{"compound": "La₃Al₅O₁₂", "space_group": "Ia3̄d", "system": "temperature: 300", "method": "Boltzmann equation in PET-MAD, on a structure that the potential relaxed and DFT didn't", "fractional contribution of the wave-like channel to κ_ph at T = 300 K from the BTE using a machine-learning potential (MLP) [%]": 11.88, "τ_4ph⁻¹/τ_tot⁻¹ for heat-carrying phonons at T = 300 K (machine-learned potential, Boltzmann equation) [%]": 2.1, "mean free path above which phonons carry half of the heat at 300 K (Boltzmann transport, machine-learned potential) [nm]": 201.6, "aa component of the lattice thermal conductivity tensor at 300 K (phonon Boltzmann equation, ML interatomic potential) [W/(m·K)]": 7.91, "κ_lat along the b axis at 300 K from the phonon Boltzmann equation with a machine-learned potential [W/(m·K)]": 7.91, "lattice contribution to the c-axis thermal conductivity at 300 K from Boltzmann transport theory with a machine learning potential (MLP) [W/(m·K)]": 7.91}